Simulation summary

aqueous [Sn(C6H4O2)2]²⁻, distorted seesaw, singlet, ligand bound by 4 phenolic O; ligand, in any protonation state: catecholate by B3LYP-D4/C-PCM with no outer waters -> shortest bond length from Sn to the ligand's phenolic O 2.180 Å, longest bond length from Sn to the ligand's phenolic O 2.305 Å